First-principles data

Crystal	Symmetry	Theory	Result
CuZn₂AlSe₄ (copper zinc aluminum selenide)	I4̄2m	TPSSh	calculated band gap 1.89 eV
AlIr₂Sn₂ intermetallic	P3̄m1	vdW-DF-cx	volume 18.1 Å³/atom